Calculated properties

crystal; space group; method; heat of formation [eV atom⁻¹]; experiment
ScGe2InTe5; No. 156; vdW-DF-cx; -0.47; -
AuAl; Cmmm; DFT (PBEsol); -0.31; AuAl (β): formation enthalpy = -77.4 kJ/mol, or -0.401 eV/atom